Calculated properties

gaseous CH2FCHF, name: 1,2-difluoroethyl radical by G0W0@ωB97X-D3(BJ)//ωB97X-D3(BJ) (remark: not checked against measurements) → binding energy of occupied level 1, counted from the highest, with levels of like energy grouped 9.5 eV, binding energy of occupied level 2, counted from the highest, with levels of like energy grouped 13.4 eV, binding energy of occupied level 3, counted from the highest, with levels of like energy grouped 13.5 eV, binding energy of occupied level 4, counted from the highest, with levels of like energy grouped 15.2 eV, binding energy of occupied level 5, counted from the highest, with levels of like energy grouped 16.1 eV, binding energy of occupied level 6, counted from the highest, with levels of like energy grouped 16.8 eV
TiN(223) slab (Fm3̄m, #225), unreconstructed, Ti-terminated (111) terraces, 2nd most stable step-edge termination (PBEsol, μ halfway between the elemental limits), lowest-coordinated atom Ti (CN = 3), +0.33 N per period vs. bulk-plus-terrace stoichiometry by PBEsol (remark: not checked against measurements) → surface formation energy (chemical potentials midway between the pure elements' limits) 3.63 J/m2
cubic TaC, Pd-on-Ta substitution by RPBE (remark: not checked against measurements) → V_rel 1.7 Å3, dE_f/dε for biaxial strain in the (001) plane, tension positive -53 meV/%, dE_f/dε (uniaxial stress ∥ [100], tensile ε > 0) -23 meV/%
gas-phase dissociation W(NMe2)⁺ → W + NMe2⁺ (rearranged) by ωB97M-V//ωB97X-D3(BJ) (remark: not checked against measurements; includes a large, rough spin-orbit shift; a ground state's spin is unsure) → dissociation energy at 0 K 2.80 eV